AgCl$_6$Cs$_2$Rh (Fm$\bar{3}$m); HSE06; calculated energy gap: 2.30 eV